Calculated properties

RbSbH<sub>6</sub> [Pmmm], at 2.5 gigapascals by rVV10 -> calculated energy gap 0.00 eV
Ag<sub>3</sub>SO<sub>4</sub>F [P-43m], under biaxial strain of -3.6% in the (001) plane, other dimensions fixed by r2SCAN -> calculated energy gap 1.09 eV
FeCoPd6 [P4/mmm], -2.25% biaxial strain in the (001) plane by HSE06 -> calculated energy gap 0.00 eV
AlGa<sub>4</sub>In<sub>2</sub>As<sub>7</sub> [R3m] by HSE06 -> calculated energy gap 0.86 eV
SnHgAg<sub>2</sub>S<sub>3</sub>Se [P1] by HSE06 -> calculated energy gap 0.91 eV
Fe<sub>2</sub>AgSbTe<sub>4</sub> [Aem2], biaxial ε<sub>∥</sub> = +2.4%, (001) plane by LDA -> calculated energy gap 0.00 eV
Pb<sub>4</sub>GeS<sub>2</sub>Se<sub>3</sub> [R-3m] by HSE06 -> calculated energy gap 0.68 eV
Ga3Al3Sb2PAs3 [Cm], -3% uniaxial strain along [100] by r2SCAN -> calculated energy gap 0.84 eV
ZnCu<sub>2</sub>GeTe<sub>4</sub> [Ama2], +1.5% [010] uniaxial strain by mBJ -> calculated energy gap 0.00 eV
Sn<sub>3</sub>Br<sub>4</sub>I<sub>2</sub> [P-3m1], biaxial ε<sub>∥</sub> = +2%, (0001) plane by r2SCAN -> calculated energy gap 2.08 eV
ordered Rb<sub>1.5</sub>K<sub>0.5</sub>CuAs [Pm], same cell size and shape as Rb<sub>3</sub>KCu<sub>2</sub>P<sub>2</sub> by DD-PBE0 -> calculated energy gap 2.00 eV
C<sub>8</sub>H<sub>8</sub>OS<sub>2</sub> [P-1] by r²SCAN+rVV10 -> calculated energy gap 2.22 eV
ordered Cd<sub>0.75</sub>Hg<sub>0.25</sub>S [R3m], biaxial ε<sub>∥</sub> = +1%, (11-20) plane by PBEsol -> calculated energy gap 0.37 eV
Ga<sub>2</sub>Ca<sub>2</sub>O<sub>5</sub> [Ima2], biaxial ε<sub>∥</sub> = +2%, (001) plane by r2SCAN -> calculated energy gap 2.51 eV
AlCo<sub>3</sub>Fe<sub>2</sub> [P-3m1] by PBEsol -> calculated energy gap 0.00 eV
mercuric sulfide (HgS) [P6<sub>3</sub>/mmc] by HSE06+D3(BJ) -> calculated energy gap 0.00 eV; vs observed: HgS (red HgS, P3121): band gap 2.1 eV
ZnCoBa<sub>2</sub>O<sub>2</sub>S<sub>2</sub> [P3m1] by optB88-vdW -> calculated energy gap 0.38 eV
Al<sub>2</sub>F<sub>3</sub> [C2/m], same cell size and shape as In<sub>2</sub>F<sub>3</sub> by HSE06 -> calculated energy gap 0.65 eV
Ir<sub>2</sub>Mn [Cmcm] by HSE06 (remark: not the ground state; doubtful) -> calculated energy gap 0.00 eV
Zn<sub>2</sub>GaFe<sub>3</sub> [P4/mmm] by PBEsol+SOC -> calculated energy gap 0.00 eV
TaRu5Si4 [P4/mmm] by HISS -> calculated energy gap 0.00 eV
ordered PbZnSe<sub>1.75</sub>Te<sub>0.25</sub> [P3m1] by PBEsol (remark: doubtful: the gap is so narrow that the bands may be crossed or inverted) -> calculated energy gap 0.04 eV
ordered Cd<sub>0.5</sub>Hg<sub>0.5</sub>Se<sub>0.25</sub>Te<sub>0.75</sub> [P1] by HSE06 -> calculated energy gap 0.34 eV
CdUO<sub>4</sub> [Cmmm], +0.8% [001] uniaxial strain by HSE06 -> calculated energy gap 3.87 eV
NiCs<sub>2</sub>Br<sub>5</sub> [P4/mmm] by PBEsol+DMFT -> calculated energy gap 0.00 eV
CdPb4SeTe4 [Imm2] by r²SCANh -> calculated energy gap 1.50 eV
MoSi2-type Ti2Pd [I4/mmm], +1% uniaxial strain along [001] by LAK -> calculated energy gap 0.00 eV
AsTlF<sub>6</sub> [R-3] by ωB97X -> calculated energy gap 6.90 eV
Ba<sub>5</sub>Sb<sub>2</sub>OS [P4/mmm] by r²SCAN0 -> calculated energy gap 1.95 eV
Bi2O2Se [I4/mmm], +1.5% shear strain between [001] and [100] by LDA -> calculated energy gap 0.48 eV
SrPbGeSe4 [Ama2] by rMGGAC -> calculated energy gap 2.12 eV
Cu<sub>5</sub>Co<sub>2</sub>Al [C2/m] by PBEsol -> calculated energy gap 0.00 eV